## Sc6TeO12 (space group No. 148)
GW (G0W0@PBE) results
calculated bandgap: 5.81 eV